Simulation summary

- Co3Al4 (110) surface [Ia-3d], slab: large: learned potential, on a structure that it relaxed and DFT didn't C adsorption energy from a machine-learned potential (geometry optimized with that potential, not DFT) 1.97 eV, O adsorption energy from a machine-learned potential (geometry optimized with that potential, not DFT) -1.53 eV, MLIP-predicted adsorption energy difference (C minus O) at the MLIP-optimized geometry without DFT reoptimization 3.50 eV